{"compound": "awaruite (Ni₃Fe)", "method": "PBEsol+DMFT", "max. long-lived d moment (PM state) [Bohr magnetons]": 2.562, "maximum instantaneous local moment of a d shell [Bohr magnetons]": 2.773}
{"compound": "TiPd₂Co", "space_group": "P4/mmm, no. 123", "system": "in the HfPd₂Co lattice", "method": "PBEsol+DMFT", "max. long-lived d moment (PM state) [Bohr magnetons]": 0.854, "maximum instantaneous local moment of a d shell [Bohr magnetons]": 1.623, "mass enhancement factor": 2.321}
{"compound": "TaCo₄Al₅", "space_group": "P4/mmm, no. 123", "method": "PBEsol+DMFT", "max. long-lived d moment (PM state) [Bohr magnetons]": 0.186, "maximum instantaneous local moment of a d shell [Bohr magnetons]": 1.324, "mass enhancement factor": 1.337}
{"compound": "VSn2", "space_group": "Fddd", "method": "PBEsol+DMFT", "max. long-lived d moment (PM state) [Bohr magnetons]": 0.448, "maximum instantaneous local moment of a d shell [Bohr magnetons]": 1.962, "mass enhancement factor": 1.393}